DFT results

[r2SCAN with the gap of HSE06, with independent particles] ordered Mg₀.₁₂₅Cd₀.₈₇₅O (No. 225): largest principal refractive index in the long-wavelength limit = 2.20, single-oscillator energy E_0 = 6.1 eV
[r2SCAN] Ba1 In5 Ir2 (No. 71): enthalpy of formation = -0.43 eV/atom
[r2SCAN] Fe5 Pd1 (0 0 1) surface (No. 65): surface energy σ = 2.17 J m⁻²
[r2SCAN] Ge5 Y2 (0 0 1) surface (No. 59): surface energy σ = 1.00 J m⁻²
[r2SCAN+U] Ge2 O6 V1 (No. 136): shear modulus = 149 GPa, Young modulus = 374 GPa
[AMSET without the carriers' screening of phonons (r2SCAN's bands fitted to HSE06's, with spin-orbit coupling)] Pb1 S2 Sn1 (No. 11), temperature: 600, bands: hse06, carriers: holes, doping: 19: AMSET-calculated hole mobility μ_h at 600 K = 18 cm2/V·s, second-best-axis μ_p at 600 K computed with AMSET = 18 cm2/V·s, polar optical phonon (POP) fraction of intrinsic hole scattering at 600 K = 88 %, inverse hole lifetime due to polar phonons in the impurity-free crystal at 600 K = 152.4 per ps, hole mobility at p = 10¹⁹ cm⁻³ and 600 K (AMSET) = 17 cm2/V·s, AMSET electrical conductivity at 600 K for a hole concentration of 10¹⁹ cm⁻³ = 27 S/cm
[r2SCAN] MgZrO3 (R3c): BTE-calculated LTC along the a axis at 600 K using r2SCAN = 4.94 W/(m K), lattice thermal conductivity along the b axis at 600 K (BTE, r2SCAN) = 4.94 W/(m K), c-axis lattice thermal conductivity at 600 K from the Boltzmann transport equation with r2SCAN = 5.23 W/(m K), cutoff MFP giving half of the total lattice thermal conductivity at 600 K by the BTE with the r2SCAN meta-GGA = 20.5 nm, isotropic average of the lattice thermal conductivity tensor at 600 K without isotopic disorder (phonon Boltzmann equation, r2SCAN meta-GGA) = 5.06 W/(m K), four-phonon contribution to the total scattering rate of heat-carrying phonons at 600 K (BTE, r2SCAN) = 7.2 %
[r2SCAN] Ba3 Lu2 O6 (0 0 1) surface (No. 139): surface energy σ = 0.70 J m⁻²